Simulation summary

Q: What does HSE06 ΔSCF on r²SCAN+rVV10 geometries give for an O atom (in C6H16HfN2O; bonded to Hf; accepting 2 H bonds from O) of the adsorbed product of the step O-Hf(NEtMe)3* + O → O-HfO(NEtMe)2* + NEtMe (earlier: Hf(NEtMe)4 binds at O-H and loses NEtMe as HNEtMe) on hydroxylated α-cristobalite SiO$_2$(101) (single silanols, 4.9 OH/nm²) (θ = 0.61 nm⁻²) (remark: not checked against measurements; the product may have lower forms)?
A: The core-level O 1s binding-energy shift (relative to O bonded to 2 H in gaseous H2O) is -5.08 eV.

Q: What does HSE06 ΔSCF on r²SCAN+rVV10 geometries give for an O atom (in C4H10AlO; bonded to C and Al, and to Hf of the surface) of the adsorbed product of the step O-H* + AlMe2(OiPr) → O-AlMe(OiPr)* + CH4 on hydroxylated m-HfO$_2$(-111) termination (per nm²: 2.3 terminal OH, 2.3 μ-OH, 2.3 H$_2$O) (θ = 0.76 nm⁻²) (remark: not checked against measurements; the product may have lower forms)?
A: The core-level O 1s binding-energy shift (relative to O bonded to C and Al in gaseous AlMe2(OiPr)) is -0.22 eV.

Task: estimate the HSE06 ΔSCF result for an O atom (bonded to 2 Si at 1.64 to 1.65 Å with an angle of 163°; 3.8 Å from the defect's centre; 2.4 Å into the amorphous SiO2 from the other interface) at interstitial H (charge +1; 5.4 Å into the amorphous SiO2 from the interface) in a stack of SiO2 on Si(001) (model 2) (remark: atoms' shifts narrowly missed their lab check; one small model of the interface).
Answer: core-level O 1s binding-energy shift (relative to the mean line inside the amorphous SiO2 without the defect) 0.75 eV

Q: What does HSE06 ΔSCF on r²SCAN geometries give for an O atom (neighbours Ga at 1.83 Å (which has 4 O), Ga at 1.86 Å (4 O), Ga at 1.99 Å (5 O); 2.38 Å from the defect) at an O vacancy holding one H (charge +1; as H on metal; the missing O was bonded to 3 Ga; nearest metals Ga at 1.7 Å, Ga at 2.3 Å, Ga at 2.5 Å, Ga at 2.9 Å and Ga at 3.3 Å) in non-crystalline Ga-Zn oxide of metal composition Ga:Zn = 5:1 (remark: not checked against measurements; a learned potential made the glass; without the cell's charged background, about 0.2 eV higher per unit of positive charge)?
A: The core-level O 1s binding-energy shift (relative to its element's mean in the defect-free film) is 0.31 eV.

Task: estimate the r²SCAN ΔSCF result for an O atom (neighbours Ga at 1.94 Å (which has 5 O), Ga at 2.09 Å (6 O), In at 2.22 Å (5 O), In at 2.24 Å (6 O)) in non-crystalline In-Ga oxide of metal composition In:Ga = 1:1 (undefected host, quenched structure no. 5) (remark: not checked against measurements; a learned potential made the glass).
Answer: core-level O 1s binding-energy shift (relative to its element's mean in the defect-free film) 0.33 eV

Task: estimate the r²SCAN ΔSCF on HSE06 geometries result for an O atom (bonded to 1 Si at 1.60 Å and 1 Ga at 1.84 Å with an angle of 129°; 2.9 Å from the defect's centre; 1.0 Å into the amorphous SiO2 from the interface) at an N vacancy (charge -1; 0.6 Å into the GaN from the interface) in a stack of SiO$_2$-covered GaN(1-100) (remark: atoms' shifts narrowly missed their lab check; one small model of the interface).
Answer: core-level O 1s binding-energy shift (relative to the same atom without the defect) -0.72 eV

Q: What does PBEsol ΔSCF on HSE06 geometries give for an O atom (bonded to 3 Al at 1.78 to 1.93 Å; 2.3 Å from the defect's centre; 4.6 Å into the amorphous Al2O3 from the other interface) at an O vacancy (charge 0; 5.4 Å into the amorphous Al2O3 from the interface) in a stack of amorphous Al$_2$O$_3$ on the (-201) surface of β-Ga$_2$O$_3$ (remark: atoms' shifts narrowly missed their lab check; one small model of the interface; the glass has partly ordered; includes this model's interface dipole)?
A: The core-level O 1s binding-energy shift (relative to the mean line inside the β-Ga2O3 without the defect) is -0.49 eV, the initial-state part of the O 1s shift (relative to the mean line inside the β-Ga2O3 without the defect) is -1.19 eV and the final-state (screening) part of the O 1s shift (relative to the mean line inside the β-Ga2O3 without the defect) is 0.70 eV.

Task: estimate the HSE06 ΔSCF result for an O atom (bonded to 2 Hf at 1.97 to 2.03 Å and 1 Zn at 2.16 Å; 5.2 Å from the defect's centre; 1.3 Å into the amorphous HfO2 from the interface) at an O vacancy with added 2 H (charge +2; 0.4 Å into the amorphous In3GaZn2O8 from the interface) in a stack of HfO$_2$ on In$_3$GaZn$_2$O$_8$ (both amorphous) (remark: atoms' shifts narrowly missed their lab check; one small model of the interface).
Answer: core-level O 1s binding-energy shift (relative to the mean line inside the amorphous HfO2 without the defect) -0.26 eV

Q: What does PBEsol ΔSCF on r²SCAN+rVV10 geometries give for an O atom (in C12H10Co2O6; bonded to C; one of 5 alike) of reacted dicobalt hexacarbonyl tert-butylacetylene (rearranged) on O-covered Mo(110) (0.50 ML, threefold sites, 2×1) (θ = 0.55 nm⁻²) (remark: not checked against measurements; other products may be lower)?
A: The core-level O 1s binding-energy shift (relative to O bonded to C in gaseous CCTBA, after adding the adsorbate-free surface's work function) is -1.92 eV.

Q: What does PBEsol ΔSCF on HSE06 geometries give for an O atom (bonded to 2 Si at 1.64 to 1.70 Å with an angle of 152°; 2.5 Å from the defect's centre; 2.7 Å into the amorphous Si4O5N2 from the interface) at an O vacancy with added F (charge +1; 0.3 Å into the amorphous Si4O5N2 from the interface) in a stack of Si(001)–Si$_4$O$_5$N$_2$ interface (remark: atoms' shifts narrowly missed their lab check; one small model of the interface)?
A: The core-level O 1s binding-energy shift (relative to the same atom without the defect) is 0.82 eV, the initial-state part of the O 1s shift (relative to the same atom without the defect) is 0.81 eV and the final-state (screening) part of the O 1s shift (relative to the same atom without the defect) is 0.01 eV.

Q: What does PBEsol ΔSCF on r²SCAN+rVV10 geometries give for an O atom (bonded to C and Si, and to Ti of the surface) of intact adsorbed SiMe3(OMe) on clean C54 TiSi$_2$(001) surface (θ = 0.64 nm⁻²) (remark: not checked against measurements; the thin slab distorts; the surface is metastable, as it has a lower form; at best metastable, as a reacted form is lower; a bond of the surface opens)?
A: The core-level O 1s binding-energy shift (relative to O bonded to C and Si in gaseous SiMe3(OMe), after adding the adsorbate-free surface's work function) is -0.20 eV.

Task: estimate the r²SCAN ΔSCF result for an O atom (bonded to 1 B at 1.39 Å, 1 Si at 1.64 Å and 1 Mo at 2.38 Å; bonded to the added B; 2.3 Å into the amorphous SiO2 from the electrode's outer plane) at interstitial B (1.7 Å into the amorphous SiO2 from the electrode's outer plane) in a stack of sandwich of non-crystalline SiO$_2$ between molybdenum (110) slabs enriched in oxygen by 1.8 atoms per nm² (remark: atoms' shifts narrowly missed their lab check; one small model of the interface; the stack has a lower, rebuilt form; includes a wider rearrangement of the stack; the shift's zero is unsure by a few tenths of an eV).
Answer: core-level O 1s binding-energy shift (relative to the mean line 3 to 5.5 Å from the metal in the amorphous SiO2 without the defect) 0.07 eV

Q: What does PBEsol ΔSCF on r²SCAN+rVV10 geometries give for an O atom (bonded to C and Ti; one of 2 alike) of intact adsorbed Ti(OiPr)4 on beta-Si$_3$N$_4$ (0001) (clean surface) (θ = 0.67 nm⁻²) (remark: not checked against measurements; the surface is metastable, as it has a lower form)?
A: The core-level O 1s binding-energy shift (relative to O bonded to C and Ti in gaseous Ti(OiPr)4) is 0.74 eV.

Q: What does r²SCAN ΔSCF give for an O atom (neighbours Ga at 1.79 Å (which has 4 O), Ga at 1.83 Å (4 O), In at 2.08 Å (5 O)) in non-crystalline In-Ga oxide of metal composition In:Ga = 1:2 (undefected host, quenched structure no. 7) (remark: not checked against measurements; a learned potential made the glass)?
A: The core-level O 1s binding-energy shift (relative to its element's mean in the defect-free film) is 0.67 eV.

Q: What does HSE06 ΔSCF on r²SCAN+rVV10 geometries give for an O atom (in C3NiO3; bonded to C; one of 3 alike) of the adsorbed product of the step Ni(CO)4 → Ni(CO)3* + CO on hydroxylated α-Al$_2$O$_3$(0001) surface with 15.3 bridging OH groups per nm² (θ = 0.73 nm⁻²) (remark: not checked against measurements; the product may have lower forms; less sure, as electrons probably drifted into a level that the hole pulls down)?
A: The core-level O 1s binding-energy shift (relative to O bonded to C in gaseous Ni(CO)4) is -2.07 eV.

Task: estimate the LAK ΔSCF on r²SCAN geometries result for the O atom (of those within 4 Å) whose 1s level changes most at an O vacancy (charge +2) in amorphous Ga-Zn oxide (Ga:Zn = 1:1) (remark: not checked against measurements; a learned potential made the glass; without the cell's charged background, about 0.2 eV higher per unit of positive charge; most sites include a lasting rearrangement of the glass).
Answer: core-level O 1s binding-energy shift (relative to its element's mean in the defect-free film, mean over 36 sites) 0.44 eV, core-level O 1s binding-energy shift (relative to its element's mean in the defect-free film, lowest of 36 sites) -1.04 eV, core-level O 1s binding-energy shift (relative to its element's mean in the defect-free film, highest of 36 sites) 1.36 eV, core-level O 1s binding-energy shift (relative to its element's mean in the defect-free film, mean over the 12 sites where it's bonded to 2 Ga and 1 Zn) 0.41 eV, core-level O 1s binding-energy shift (relative to its element's mean in the defect-free film, mean over the 3 sites where it's bonded to 2 Ga and 2 Zn) 0.50 eV and core-level O 1s binding-energy shift (relative to its element's mean in the defect-free film, mean over the 5 sites where it's bonded to 3 Ga) 0.95 eV